Computed values

[rev-vdW-DF2] splitting of surface-bound Si3H8 into adsorbed SiH3SiH2SiH2 and one hydrogen adatom on the silicon-terminated (10-12) face of TaSi2 precovered with 6.5 iodine atoms per square nanometer, supercell area of 1.53 nm² (remark: this method missed its lab check on clean surfaces' barriers; the surface itself rearranges; the search may have missed a lower arrangement of the layer; the barrier may be far too high, as the top wasn't joined to the reactant; no saddle, as the path falls straight to the products; further bonds break past the saddle): Ea,app along the proposed path (gas-phase reactant as reference) = 1.44 eV
[rev-vdW-DF2] reaction ScCp3* → Sc(cyclo[CCHCHCHCH])Cp2* + H* on Al/Sc-terminated Al3Sc(111) precovered with 10.3 Sc per nm², supercell area of 2.03 nm² (remark: this method missed its lab check on clean surfaces' barriers; the barrier may be far too high, as the top wasn't joined to the reactant; no saddle, as the path falls straight to the products; further bonds break past the saddle): Ea,app along the proposed path (gas-phase reactant as reference) = -3.67 eV
[optB88-vdW//rev-vdW-DF2] HCOOH* → CHOH* + O* on Mo(110) precovered with 7.1 CO/nm², supercell area of 1.12 nm² (remark: the same calculation in rev-vdW-DF2 missed its lab check on clean surfaces' barriers; the barrier may be far too high, as the top wasn't joined to the reactant; any barrier to entering the layer is left out; no saddle, as the path falls straight to the products): Ea,app along the proposed path (gas-phase reactant as reference) = -1.32 eV
[RPBE//rev-vdW-DF2] reaction Ru(C6H6)(chd)* → Ru(C6H6)* + chd* on Al-terminated RuAl(100) precovered with 22.3 Ru per nm², 1.61 nm² cell, chd: 1,3-cyclohexadiene (remark: the search may have missed a lower arrangement of the layer; no saddle, and the path may rise further): Ea,app along the proposed path (gas-phase reactant as reference) = -2.47 eV